Calculated properties

We ran HSE06 on interstitial carbon (C_i) in monoclinic zirconium oxide (P21/c) (charge +3, spin 1/2, about C1 symmetry, nucleus: Zr with 7 O at 2.03 to 2.25 Å and 1 C at 2.65 Å, 2.65 Å from the atom with the most spin) (remark: this charge is never the stable one; the isotropic part is numerically unsure by about 3 MHz; the isotropic part lacks core polarization) and found that its zirconium-91 principal hyperfine coupling (smallest in magnitude) is -8.38 MHz, its intermediate-magnitude principal value of the ⁹¹Zr hyperfine tensor is -10.0 MHz and its A(⁹¹Zr) principal value (largest in magnitude) is -11.0 MHz.
We ran rev-vdW-DF2//r²SCAN+rVV10 on the reaction O-H* + O-Ti(OiPr)3* → (O)2Ti(OiPr)2* + iPrOH (later ligand exchange; following O-H* + Ti(OiPr)4 → O-Ti(OiPr)3* + iPrOH; the grafted Ti is bonded to one O and one OH of the surface) on amorphous InGaZnO4 with 6.9 OH groups per square nanometer (1.16 nm² cell) (remark: r2SCAN+rVV10 missed its lab check on barriers; a higher saddle may lie on the way; one patch of a glass that a learned potential made) and found that its activation energy is 0.61 eV, its reverse barrier from the adsorbed products is 0.53 eV and its effective energy barrier including the desorption step (largest climb from any state to any later state) is 0.87 eV.
We ran ωB97M-V//r²SCAN+rVV10 on the reaction MoOCl3* + H2 → MoHOCl2* + HCl on amorphous SiO2 with 4.1 OH per nm², carrying the product of O-H* + MoOCl4 → O-MoOCl3* + HCl (1.45 nm² cell) (remark: not checked against measurements; one patch of a glass that a learned potential made; the slab has a lower form) and found that its Ea from the adsorbed state is 1.21 eV, its TS energy relative to separated reactants is 1.19 eV, its reaction energy with the products still adsorbed, referenced to the separated reactants is 0.36 eV, its overall reaction energy, separated reactants to separated products is 0.74 eV and its desorption energy of the gaseous by-product is 0.39 eV.
We ran RPBE ΔSCF on r²SCAN+rVV10 geometries on a Cl atom (bonded to 2 Ti of the surface) of adsorbed atomic Cl on bare C54-TiSi2(001) (coverage 0.64 per nm²) (remark: not checked against measurements; the thin slab distorts; the surface is metastable, as it has a lower form; includes a rearrangement of the slab; a bond of the surface opens) and found that its Cl 2p3/2 binding energy shift relative to Cl bonded to H in gas-phase HCl (work function of the adsorbate-free surface added) is -4.97 eV.